First-principles data

SevenNet-l3i5 (machine-learned potential) run on CdMgTe2 in P-4m2, [001] axis strained uniaxially by -1.2% finished: total energy per atom referenced to zero strain = 0.306 meV/atom, uniaxial stress (tension positive) = -0.225 GPa
PET-OMat-S (machine-learned potential) run on AlW2Ti2C3 in P3m1, under biaxial strain of +1.5% in the (0001) plane, other dimensions fixed finished: total energy per atom referenced to zero strain = 8.408 meV/atom, average in-plane stress (σ_xx + σ_yy)/2 (tensile > 0) = 7.178 GPa
GGA-PBE run on wurtzite MgTe in P63mc, +1.2% biaxial strain in the (0001) plane finished: total energy per atom referenced to zero strain = 1.645 meV/atom, average in-plane stress (σ_xx + σ_yy)/2 (tensile > 0) = 0.703 GPa
GFN1-xTB (tight binding) run on PtS2 in P-3m1, ε_biax = +2% in the (0001) plane finished: total energy per atom referenced to zero strain = 2.146 meV/atom, average in-plane stress (σ_xx + σ_yy)/2 (tensile > 0) = 1.356 GPa
PBE+D3(BJ) run on Ga3B3N5As in P3m1, -2.4% biaxial strain in the (0001) plane, other dimensions held finished: total energy per atom referenced to zero strain = 17.18 meV/atom, average in-plane stress (σ_xx + σ_yy)/2 (tensile > 0) = -11.76 GPa
GFN1-xTB (tight binding) run on Bi7AsSe4 in P3m1, +3% shear strain between [1-100] and [0001] finished: total energy per atom referenced to zero strain = -4.794 meV/atom, shear stress = -0.544 GPa
Stillinger-Weber (force field) run on CdZn3S3Se in Cm, +1.6% biaxial strain in the (001) plane finished: total energy per atom referenced to zero strain = 4.316 meV/atom, average in-plane stress (σ_xx + σ_yy)/2 (tensile > 0) = 1.950 GPa
MACE-MPA-0 (machine-learned potential) run on Pt2SnSSe5, 2D sheet, uniaxial strain ε_yy = -0.5%, y in-plane and ⊥ shortest lattice vector finished: total energy per atom referenced to zero strain = 0.197 meV/atom, uniaxial stress (tension positive) = -0.315 N/m